Computed values

sodium scandium sulfide (NaSc2S3) (P-3m1, No. 164) | DFT (r2SCAN) | reflectivity difference ΔR between polarisations at λ = 633 nm 2 points | avg. imaginary dielectric constant from band-to-band transitions (800–2500 nm) 4.6 | volume-normalized absorption cross-section of a small spherical particle in water, averaged over λ = 700–1350 nm 20.9 μm² per μm³ | volume-normalized absorption cross-section of a small spherical particle in water, averaged over λ = 400–700 nm 7.7 μm² per μm³